First-principles data

When the VH(O)Cl₂···Al(CH₃)₂Cl product complex formed by gas-phase ligand exchange between VOCl₃ and AlH(CH₃)₂ (spin-zero state) is calculated with ωB97M-V//ωB97X-D3(BJ) (remark: not checked against measurements), the relative enthalpy at 298 K (vs. separated reactants) is -135.7 kJ mol⁻¹.
We ran RPBE on V_O defect in the interface region of a-La₂O₃ on a-SiO₂ (1.2 Å into the amorphous SiO2 from interface 1, total charge 0, reaction: Si-Si + a free H atom → Si• + H-Si, or a bridge of H) (remark: one path at one site in one model; may include a change elsewhere in the stack; the start is hardly a minimum; not checked against measurements) and found that its forward activation energy is 0.11 eV and its energy change of the reaction (products minus reactants) is -0.99 eV.
When the etch step (*N)3Si(NH2) + HF(g) → (*N)2SiF(NH2) + *NH (HF breaking the Si-N back bond, with a neighbouring group of the surface as the proton's relay) on a-Si₃N₄ with 4.3 NH₂/nm² and 4.3 NH/nm² (initial d(Si-N) = 1.72, 1.75, 1.77, 1.77 Å at the reacting Si, 1.77 Å bond broken, cell area 1.16 nm²) is calculated with HSE06-D3(BJ)//r2SCAN+rVV10 (remark: not checked against measurements; one patch of a glass that a learned potential made; one site of one small amorphous model; the surface is metastable, as it has a lower form), the pre-reaction adsorption energy (negative = favorable) is -0.94 eV and the reaction energy ΔE at the best site identified (product minus isolated reactants) is -1.11 eV.
When the band of the Si-O stretch of OH bonded to Si (mixed with the bend of OH bonded to Si; motion of the slab's own bonds; one mode per cell) at the reacting site before the step O-Hf(OMe)3* → O-HfH(OMe)2* + H2C=O (earlier: Hf(OMe)4 monomer binds at O-H and loses OMe as MeOH) on α-cristobalite SiO₂(101) slab bearing 4.9 single silanols (≡Si-OH) per square nanometer of surface (supercell cross-section 1.6 nm²) is calculated with rev-vdW-DF2 (remark: not checked against measurements), the IR band intensity per simulation cell (electric field along the surface normal) is 0.0 km/mol.
We ran r2SCAN with HSE06 band edges on an Au interstitial (Auᵢ) in monoclinic Al₇InN₈ (Cm, No. 8) (ordered phase of the alloy) (remark: a lower state may be missing; a further charge may be stable) and found that its most positive stable charge state is 1 e and its lowest stable charge state is 0.00 e.
We ran transition-state theory on RPBE with PBEsol's prefactor on a single Ni adatom at an A step (with a square microfacet) of Pd(111) (remark: the same calculation in r2SCAN+rVV10 missed its lab check on barriers; the slab's magnetism may be an artefact) and found that its jump rate per path parallel to the step at its foot, 25 °C is 24000 s⁻¹, its jump rate per path parallel to the step at its foot, 100 °C is 1.1e+06 s⁻¹, its jump rate per path parallel to the step at its foot, 250 °C is 9.2e+07 s⁻¹ and its jump rate per path parallel to the step at its foot, 400 °C is 1.1e+09 s⁻¹.
We ran r2SCAN+rVV10//rev-vdW-DF2 on the reaction Ru(cymene)(chd)* + O* → Ru(chd)* + cyclo[C(CH(CH3)2)CHCHC(CH3)(O)CHCH]* on Ru(10-15) precovered with 5.9 O per nm² (1.69 nm² cell, chd: 1,3-cyclohexadiene, cymene: p-cymene) (remark: the same calculation in rev-vdW-DF2 missed its lab check on clean surfaces' barriers; the layer rearranges into a higher form than its reference, and a lower one may exist; an adsorbate's ring lies on the surface, and has nearly left its metal; an adsorbed state may be short-lived; it may split as it lands; the search may have missed a lower arrangement of the layer; an earlier saddle may be higher) and found that its E_a relative to separately adsorbed reactants is 2.23 eV.
When diffusive transport of carbon along the Σ5[001](310) symmetric tilt GB in tungsten (bcc) is calculated with r2SCAN meta-GGA (remark: this method missed its lab check), the C interstitial migration barrier along [001] is 2.00 eV and the C interstitial migration barrier along [1-30] is 2.06 eV.
When a Ti–Y defect pair (Ti_Hf–Y_Hf) in ZrHfO₄ (Pc, No. 7) (polar orthorhombic phase, Hf and Zr in alternate (001) planes, charge 0, spin 1/2, about C1 symmetry, nucleus: Ti with 7 O at 1.87 to 2.35 Å, part of the defect, 2.14 Å from the atom with the most spin) is calculated with DD-PBE0 on HSE06 geometries (remark: not checked against measurements; a lower, rearranged state exists), the C_Q(⁴⁷Ti) is 35.5 MHz.
We ran GGA-PBEsol on the band of the skeletal bend at CH bonded to two C and Ru (mixed with the C-C stretch of CH bonded to two C and Ru; the highest in wavenumber of 3 such; one mode per cell) at the reacting site after the step Ru(EtCp)2 → C14H17Ru* + H* (Ru(EtCp)2 dissociates at a C-H bond of an ethyl's CH3) on p(2×2)-O on Ir(111) at a quarter monolayer in fcc hollows (supercell cross-section 1.0 nm²) (remark: such values missed their lab check in r2SCAN+rVV10; the product may have lower forms) and found that its harmonic frequency is 887 cm-1.
We ran rev-vdW-DF2 on the transfer of one hydrogen atom from CH₃CH₂OH* to the surface, leaving CH₃CH₂O*, on Rh(111) initially covered with 1.9 EtCp groups/nm² (cell cross-section 1.57 nm^2) and found that its oxygen-hydrogen distance in the activated complex (bond being broken) is 1.51 Å, its abs(ν_imag) at the TS, rigid slab is 643 cm-1, its q_Bader(ads) at the TS is -0.34 e and its ZPE correction to E_a,fwd is -0.22 eV.
When an O atom (bonded to 2 In, 1 Ga and 1 Zn; 3.06 Å from the defect) at an O vacancy with one H 2.9 Å away (charge -1; as H on metal; the missing O was bonded to 2 In and 2 Ga; the metals nearest to the vacant site are Zn at 0.9 Å, In at 2.2 Å, In at 2.4 Å, Ga at 2.6 Å and Zn at 3.4 Å) in amorphous In-Ga-Zn-O (In:Ga:Zn = 2:3:1) is calculated with r2SCAN meta-GGA (remark: not checked against measurements; a learned potential made the glass; metals trap two of the electrons, and in HSE06 such forms are almost never as stable as charge +1; without the cell's charged background, about 0.2 eV higher per unit of positive charge; with the core hole its sign may differ), the initial-state O 1s core-level shift (CLS) from the mean O binding energy in the defect-free film is 0.31 eV and the initial-state O 1s core-level binding energy shift relative to the same atom in the defect-free structure is 0.41 eV.
We ran r2SCAN+rVV10 on rev-vdW-DF2 geometries on an ordered monolayer of the alkyne C12H5F17 (R-C≡CH → RCC* + ½ H2, R = 1H,1H,2H,2H-perfluorodecyl) on bare Al(111) surface (Γ = 2.42 molecules nm⁻², 1/cell) (remark: this kind of calculation missed its lab check; such changes were mostly too negative; a thicker slab binds a little more weakly) and found that its coating-induced work function change is 0.02 eV.
We ran G0W0@ωB97X-D3(BJ)//ωB97X-D3(BJ) on gaseous FeI2(CO)4 (name: tetracarbonyldiiodoiron) (remark: not checked against measurements) and found that its binding energy of occupied level 7 counted down from the HOMO, degenerate levels counted once is 16.1 eV, its binding energy of occupied level 8 counted down from the HOMO, degenerate levels counted once is 17.2 eV, its binding energy of occupied level 9 counted down from the HOMO, degenerate levels counted once is 17.6 eV, its binding energy of occupied level 10 counted down from the HOMO, degenerate levels counted once is 18.0 eV, its binding energy of occupied level 11 counted down from the HOMO, degenerate levels counted once is 20.0 eV and its binding energy of occupied level 12 counted down from the HOMO, degenerate levels counted once is 20.1 eV.
When a Nb–Si defect pair (Nb_Hf–Si_Hf) in m-HfO₂ (charge 0, spin 1/2, about C1 symmetry, nucleus: Hf with 7 O at 2.06 to 2.24 Å, 3.42 Å from the atom with the most spin) is calculated with HSE06 hybrid DFT, the ∫(ρ↑ − ρ↓) dV over the atom's Voronoi cell is 0.005 electrons, the spin-up minus spin-down s occupation in the atom's PAW sphere is 0.001 electrons and the d-projected spin magnetization within the atom's PAW sphere is 0.004 electrons.
We ran r2SCAN + T-matrix and Boltzmann transport on a Ta substitutional on In (Ta_In) in InN (q = +2, defect density 1×10²⁰ cm⁻³, without phonon-carrier scattering) (remark: this method missed its lab check on dopants that give free carriers; the defect's scattering is probably a little low) and found that its 300 K lattice thermal conductivity k_⊥c is 69.0 W/m-K and its lattice thermal conductivity along the c axis at 300 K is 73.2 W/m-K.
When a shorted capacitor of monoclinic (P21/c) ZrO2 (001) between RuAl(110) electrodes (8 cation planes thick, clamped to the polar phase's lattice, twofold axis a along the polar phase's long axis, CsCl-type RuAl strained to fit the film, abrupt single-domain model, at the narrower of its two interfaces) is calculated with r2SCAN+rVV10 (remark: not checked against measurements), the interplanar distance from the film's interfacial cation layer to the nearest electrode plane is 2.59 Å, the rumpling of the electrode's first atomic plane is 0.65 Å, the Q_Bader/A of the electrode's nearer half is 2.25 e/nm², the average Bader charge of the film's outermost O atoms is -1.38 e and the maximum height of the film's O atoms above its outermost cation plane is 1.18 Å.
We ran ωB97X-D3(BJ) on the Pt(CH₂CHCH₂)Cl···Si(CH₂CHCH₂)(CH₃)₃ product complex formed by gas-phase ligand exchange between Pt(CH₂CHCH₂)₂ and SiCl(CH₃)₃ (spin-zero state) and found that its r_Si–C (bond formed during the reaction) is 1.89 Å and its Mayer bond order of the new Si–C bond made by the reaction is 1.03.
We ran PBEsol on r2SCAN geometries on a primary knock-on antimony atom in cubic GaSb (F-43m, No. 216) (one simulation of a primary knock-on atom with 4 bonds to gallium, 0 K cell of 144 atoms, launched with 13.1 eV roughly 3° off [100] and 52° from head-on toward a bonded neighbor, launch line passing 2.0 Å from the gallium atom 4.7 Å ahead) (remark: not checked against measurements; the atoms were still rearranging at a trajectory's end) and found that its excess energy of the relaxed damaged cell over the undamaged cell is 1.23 eV.
We ran r2SCAN on r2SCAN+rVV10 geometries on an F atom (bonded to W; one of 5 alike) of intact adsorbed WF6 on AlN(10-10) with one OH on each surface Al atom and one H on each surface N atom (at a coverage of 1.08/nm²) (remark: the surface is metastable, as it has a lower form; partly dissociated, with a bond stretched by over 18%; at best metastable, as a reacted form is lower; a bond of the surface opens) and found that its Bader charge on F in the ground state is -0.63 e, its QTAIM charge of F in the presence of the core hole, including the hole's charge is 0.04 e, its Bader electron gain ΔN of the adsorbate in response to core ionization (overestimates the transferred charge) is 0.19 and its spread of initial-state F 1s binding-energy shifts over like sites (maximum minus minimum) is 0.44 eV.
When the reaction Si-N + HCl → Si-Cl + H-N of one molecule with one Si-N bond in vitreous Hf₂Si₂O₅N₂ (one representative bond, length 1.72 Å, reacting Si center with 2 O and 2 N neighbors, departing N with 3 Si at 109° and 128° relative to the bond) is calculated with PBE0-D3(BJ) on r2SCAN+rVV10 geometries (remark: barely checked against measurements; a learned potential made the glass; other bonds change too; probably about 0.2 eV too low, to judge by coupled cluster on molecules; the search is unsure in glasses with a metal; the attacked bond doesn't fully break), the energy of the transition state with respect to the separated reactants (free molecule and glass) is 2.04 eV.
When an O atom (bonded to 1 Ga and 3 Zn; 3.65 Å from the defect) at an O vacancy holding one H (charge +1; as H on metal; the missing O was bonded to 1 Ga and 2 Zn; nearest metals Ga at 1.7 Å, Zn at 1.9 Å, Zn at 2.1 Å, Ga at 3.2 Å and Zn at 3.2 Å) in a-Ga-Zn-O (cation ratio Ga:Zn = 1:5) is calculated with r2SCAN meta-GGA (remark: such values missed their lab check; a learned potential made the glass), the C_Q(¹⁷O) is 2.87 MHz and the quadrupolar asymmetry parameter η_Q is 0.86.
When a Ni substitutional on Mg (Ni_Mg) in cubic Zn₃MgSe₄ (P-43m, No. 215) (ordered alloy, at the chemical-potential limit that minimizes the defect formation energy, μ_Ni = -0.33 eV and μ_Mg = -2.55 eV referenced to the elements) is calculated with r2SCAN with HSE06 band edges (remark: not checked against measurements), the formation energy at the VBM for charge state +1 is -0.07 eV, the formation energy at the VBM for charge state 0 is 0.42 eV, the formation energy at the VBM for charge state -1 is 2.46 eV, the formation energy at the VBM for charge state -2 is 5.87 eV and the formation energy (E_F = E_g/2) is 0.42 eV.
When a Sc substitutional on Ga (Sc_Ga) in GaP (energetically preferred configuration in each charge state) is calculated with HSE06 hybrid DFT (remark: not checked against measurements), the change in defect formation energy at -1.5% volumetric strain under hydrostatic deformation, charge state 0 is 96 meV, the change in defect formation energy at +1.5% volumetric strain under hydrostatic deformation, charge state 0 is -93 meV, the change in defect formation energy at -2% biaxial strain in the (001) plane for charge state 0 is 129 meV, the change in defect formation energy at +2% biaxial strain in the (001) plane for charge state 0 is -156 meV, the formation energy change ΔE_form of the defect in charge state 0 (uniaxial stress ∥ [110], -1% strain) is 32 meV and the formation energy change ΔE_form of the defect in charge state 0 (uniaxial stress ∥ [110], +1% strain) is -38 meV.